Task: estimate the hybrid DFT (HSE06) result for Au at the Ta position in orthorhombic Ta3N5 (site 8f (6 × N, mean bond length 2.09 Å)) (remark: spin-orbit coupling matters here, and is left out; less sure for a partly filled d or f shell).
Answer: transition level above valence band (0/-2) 1.25 eV, transition level below conduction band (0/-2) 1.02 eV, transition level above valence band (-2/-4) 1.53 eV and transition level below conduction band (-2/-4) 0.74 eV

Q: What does hybrid DFT (HSE06) give for N at the O position adjacent to Ta at the Hf position in HfZrO4 (space group Pc, monoclinic) (ordered alloy, ground-state structure in each charge state) (remark: not checked against measurements)?
A: The transition level above valence band (-1/-2) is 5.18 eV, the pressure coefficient of the transition level's height above the valence band (-1/-2) is 25 meV/GPa and the pressure coefficient of the transition level's depth below the conduction band (-1/-2) is -14 meV/GPa.

Q: What does hybrid DFT (HSE06) give for W at the Ga position in zinc-blende GaAs (N↑ − N↓ equivalent to 2 μB at q = +1 and 1 μB at q = 0) (remark: the spin is unsure)?
A: The transition level above valence band (+1/0) is 0.92 eV and the transition level below conduction band (+1/0) is 0.43 eV.

Q: What does hybrid DFT (HSE06) give for a Si-on-C antisite defect in 3C-SiC (space group F-43m, cubic) (N↑ − N↓ equivalent to 1 μB at q = +1 and 0 μB at q = 0)?
A: The transition level above valence band (+1/0) is 0.34 eV and the transition level below conduction band (+1/0) is 1.89 eV.

Task: estimate the hybrid DFT (HSE06) result for Cd on Ga's site next to a vacancy of Ga in wurtzite GaN (space group P63mc) (net spin 2 μB at charge 0 and 3 μB at charge -1, in a metastable form at charge 0) (remark: the same atoms are lower as another defect; may be a broken-symmetry spin state; the spin is unsure).
Answer: transition level above valence band (0/-1) 1.05 eV and transition level below conduction band (0/-1) 2.16 eV

Q: What does DFT (r2SCAN) give for Sn on Si's site next to interstitial O in α-quartz SiO2 (space group P3221) (in its lowest form at each charge) (remark: not checked against measurements)?
A: The transition level above valence band (+1/0) is 0.85 eV, the pressure coefficient of the transition level's height above the valence band (+1/0) is 8 meV/GPa and the pressure coefficient of the transition level's depth below the conduction band (+1/0) is 85 meV/GPa.

Task: estimate the G0W0 from r2SCAN + r2SCAN relaxation energies result for vanadium at the Ti position in tetragonal perovskite BaTiO3 (remark: the perfect host is probably unstable at 0 K; less sure for a partly filled d or f shell; the host's gap is unsure; not converged with the cell's size; not checked against measurements).
Answer: transition level above valence band (+1/0) 2.21 eV

Q: What does DD-RSH-CAM give for Cu at the C position in Si2CN4 (space group Aea2, orthorhombic) (remark: less sure for a partly filled d or f shell; this method missed its lab check)?
A: The transition level above valence band (-1/-2) is 4.40 eV and the transition level below conduction band (-1/-2) is 3.06 eV.